Simulation summary

low-cristobalite SiO₂(101) carrying 4.9 single silanol (≡Si–OH) sites per nm², etch step (*O)3SiF + CF4(g) → (*O)2SiF2 + *OCF3 (CF4 breaking the Si-O back bond), simulation box with 1.63 nm² in-plane area; r²SCAN+rVV10 (remark: charges from the smooth valence density); Bader charge of the reacting Si atom at the transition state 3.28 e; Bader charge of the reacting O atom at the transition state -1.53 e; Bader charge of the reacting C atom at the transition state 2.58 e; Bader charge of the reacting F atom at the transition state -0.81 e